Simulation summary

According to DFT (LDA), Ba₃InO in No. 221 has a Poisson's ratio (Voigt–Reuss–Hill average) of 0.291, a longitudinal acoustic velocity (polycrystalline average) of 3.398 km/s, a polycrystalline shear wave velocity of 1.845 km/s and a Debye temperature from elastic constants of 195.0 K.
At the HISS level, Sr₂Sb₂O₅ in No. 12 shows a lowest zone-center optical phonon frequency (negative if imaginary) of 42.17 cm-1.
According to HISS, TaIr2In in I4/mmm has an average DOS within approximately ±0.2 eV of the Fermi level of 0.072 states/eV per atom.
According to DFT (LDA), GaAl₅N₅Sb in No. 146 has an electron effective mass of 0.21 m₀.
According to DFT-PBEsol, Mo₂Si in No. 162 has an average DOS within approximately ±0.2 eV of the Fermi level of 0.453 states/eV per atom.
At the DFT-PBEsol level, RuPtGa₂ in No. 123 shows a lowest zone-center optical phonon frequency (negative if imaginary) of 102.5 cm-1.
At the DFT-PBEsol level, ScSbSe in P4/nmm (+4.5% uniaxial strain along [001]) shows a lowest zone-center optical phonon frequency (negative if imaginary) of 45.54 cm-1.
At the DFT-PBEsol level, TaNb₃AsBi₃ in No. 25 shows a lowest zone-center optical phonon frequency (negative if imaginary) of 41.89 cm-1.
At the DFT-r2SCAN level, CaCuPN in No. 129 shows a ΔEf of -0.86 eV atom⁻¹.
At the BEEF-vdW level, FeAlH₆ in No. 148 shows an atomic volume of 7.7 Å³ per atom.
According to PET-MAD-S 1.6 (machine-learned potential), Pb4CdS5 in R-3m has an elastic modulus C44 of 32.84 GPa, a Poisson's ratio (Voigt–Reuss–Hill average) of 0.331, a longitudinal acoustic velocity (polycrystalline average) of 3.535 km/s, a polycrystalline shear wave velocity of 1.778 km/s and a Debye temperature from elastic constants of 202.1 K.
At the DFT (LDA) level, MgB₂GeN₄ in No. 121 (remark: doubtful: it includes the strain energy of another functional's geometry) shows a ΔEf of -0.80 eV atom⁻¹.
According to DFT-HSE06, MgTi₂Pt₃ in No. 123 has a computed band-gap energy of 0.00 eV.
According to PBEsol+D3(BJ), BaBi₂O₆ in No. 162 has an atomic volume of 17.4 Å³ per atom.
According to GW (G0W0@r²SCAN), LiBiF₆ in No. 149 has a computed band-gap energy of 6.66 eV.
According to DFT-HSE06, Ti₂PtAl₃ in No. 166 has a ΔEf of -0.73 eV atom⁻¹.
According to PET-OMAD-S (machine-learned potential), PbB₂SnO₆ in No. 148 has an atomic volume of 12.1 Å³ per atom.
According to PET-OMAD-S (machine-learned potential), Ti₃NbN₄ in No. 221 has a ΔEf of -1.76 eV atom⁻¹.
At the DFT-PBEsol level, Si in Ia-3 (+3% uniaxial strain along [001], other dimensions held) shows an E_strain of 8.135 meV per atom and a σ_uniaxial (tensile > 0) of 4.890 GPa.
At the DFT-PBEsol level, YAuP in No. 187 shows a lowest zone-center optical phonon frequency (negative if imaginary) of 28.79 cm-1.
According to DFT-HSE06, KRhO₂ in No. 160 has a computed band-gap energy of 3.33 eV.
At the DFT-PBEsol level, Ca₃Zn₅S₅Se₃ in No. 156 shows an electron effective mass of 0.18 m₀.
At the DFT-r2SCAN level, ordered Mg₀.₅Hg₀.₅SiP₂ in No. 82 shows an electron effective mass of 0.27 m₀.
According to DFT-PBEsol, Cs₅AgCl₄ in No. 139 has a ΔEf of -1.56 eV atom⁻¹.